First-principles data

In$_2$GeS (space group I-42d) was studied in r²SCAN+rVV10, where its bulk-to-shear modulus ratio equals 2.40, its longitudinal speed of sound equals 4.09 km s⁻¹, its transverse acoustic velocity equals 2.11 km s⁻¹, its v$_m$ equals 2.37 km s⁻¹, its Debye temp. equals 234 K and its minimum lattice thermal conductivity equals 0.51 W m-1 K-1.
Ag5ScF8 (space group C2) was studied in DFT (r2SCAN), where its bulk-to-shear modulus ratio equals 7.75, its longitudinal speed of sound equals 3.40 km s⁻¹, its transverse acoustic velocity equals 1.13 km s⁻¹, its v$_m$ equals 1.28 km s⁻¹, its Debye temp. equals 156 K and its minimum lattice thermal conductivity equals 0.53 W m-1 K-1.